Simulation summary

WMoCV in P3m1, trigonal by DFT-PBEsol => mass density 11.14 g/cc, average distance from each atom to its closest neighbor 2.316 Å, cell parameter a 2.804 Å, c 7.501 Å, avg. NN distance at the V site (6 neighbors) 2.804 Å
B2 OsTi in Pm-3m, cubic by rev-vdW-DF2 => bulk elastic modulus 256 GPa